formula & space group & functional & remark & bulk modulus B$_{0}$ [GPa] \\
\hline
Al$_{2}$MgHf & #123 & PET-OMat-S (machine-learned potential) & - & 89 \\
Cr$_{2}$CaAs$_{2}$ & #164 & DFT-PBEsol & not the ground state & 57 \\
Co$_{2}$RuFeZr$_{2}$Sc$_{2}$ & #107 & PET-OMat-S (machine-learned potential) & - & 133 \\
ordered Ba$_{0.25}$Sr$_{0.75}$AgP$_{0.5}$As$_{0.5}$ & #8 & PET-OMat-S (machine-learned potential) & - & 51 \\